First-principles data

| Crystal | Space group | Case | Functional | Result |
|---|---|---|---|---|
| cubic Cs2LiTlBr6 | Fm-3m | - | r²SCAN+rVV10 | nearest neighbours (Li–Br) 2.71 Å; nearest neighbours (Tl–Br) 2.75 Å; nearest neighbours (Cs–Br) 3.86 Å |
| Ru2WAl | Fm-3m | - | r²SCAN | mean Bader charge (Ru) -1.34 e; mean Bader charge (W) 0.71 e; mean Bader charge (Al) 1.97 e |
| KGaGe | P-6m2 | - | r²SCAN shifted to the HSE06 gap | calculated onset above band gap 0.49 eV; onset of direct absorption at 10 per μm 1.09 eV; direct absorption at 589 nm 40 per μm; efficiency of an ideal solar cell 0.5 μm thick by direct absorption 10.0 % |
| monoclinic K2MnBr4Cl2 | C2/m | - | r²SCAN+U+rVV10 | volume 28 Å³ per atom |
| La3AuSnSe7 | P63 | - | r²SCAN+rVV10 | nearest neighbours (Sn–Se) 2.49 Å; nearest neighbours (Au–Se) 2.54 Å; nearest neighbours (La–Se) 3.02 Å |
| cubic NbCoNiZn | F-43m | - | r²SCAN | site moments (Nb) 0.04 μB; site moments (Co) 1.45 μB; site moments (Ni) 0.59 μB |
| Na2CeCuF8 | P-1 | - | HSE | calculated least direct gap 3.10 eV |
| orthorhombic Pd2SnSb | Pbcm | 121Sb Mössbauer resonance | r²SCAN | isomer shift against InSb (Sb) -0.25 mm/s; quadrupole coupling (Sb) -1.53 mm/s; field gradient Vzz (Sb) 3.50 ×10²¹ V/m²; field gradient's asymmetry (Sb) 0.46 |
| monoclinic CsNaCeO3 | P2_1/m | - | r²SCAN | electron density of states mass 21 m_e; effective density of conduction states at 300 K 2.3e+21 per cm³; distance to the next conduction band 0.02 eV; hole mass 4.6 m_e; hole density of states mass 7.2 m_e; effective density of valence states at 300 K 4.9e+20 per cm³ |
| tetragonal La2AgAu4Al3 | P-4m2 | - | r²SCAN | states at the Fermi level 0.53 per eV per atom |
| orthorhombic V3RuRh2 | Cmmm | - | r²SCAN | field gradient Vzz (Ru) 5.20 ×10²¹ V/m²; field gradient's asymmetry (Ru) 0.07; quadrupole coupling size (Ru) 57.8 MHz; highest NQR line (Ru) 17.3 MHz |
| orthorhombic Mo5Fe | Cmmm | - | r²SCAN | states at the Fermi level 0.64 per eV per atom |
| tetragonal CsPu2Cl8 | P4/mmm | - | r²SCAN+rVV10 | energy of formation -2.3 eV per atom |
| shandite-type Ni3In2S2 | - | - | r²SCAN | resistivity times mean free path along worst axis 37.2 ×10⁻¹⁶ Ω m² |
| rhombohedral K2Cd(TeO3)2 | R-3m | - | r²SCAN | field gradient Vzz (K) -1.16 ×10²¹ V/m²; field gradient's asymmetry (K) 0.00; quadrupole coupling size (K) 1.69 MHz; highest NQR line (K) 0.843 MHz; field gradient Vzz (Cd) -3.23 ×10²¹ V/m²; field gradient's asymmetry (Cd) 0.00 |
| Fr3KSe2 | P-4m2 | - | HSE | calculated least direct gap 2.21 eV; calculated band gap with spin-orbit coupling 2.04 eV; calculated least direct gap with spin-orbit coupling 2.17 eV |